| Compound | System | Method | Remark | 200 °C forward rate constant per site at unit coverages, log10(k/s⁻¹) | 300 °C forward rate constant per site at unit coverages, log10(k/s⁻¹) | 400 °C forward rate constant per site at unit coverages, log10(k/s⁻¹) |
|---|---|---|---|---|---|---|
| elementary step RuCl4* + Zn* ⟶ RuCl3* + ZnCl* on Zn-precovered Ru(0001) at 15.7 Zn per nm² | 1.02 nm² cell | harmonic transition-state theory on r2SCAN+rVV10//rev-vdW-DF2 | the same calculation in rev-vdW-DF2 missed its lab check on clean surfaces' barriers; the path's real top is probably higher; the barrier may be too low, as DFT didn't follow the whole path; only an estimate, as no saddle converged; may be too fast, as any rise to the separated fragments isn't counted | 10.5 | 11.0 | 11.3 |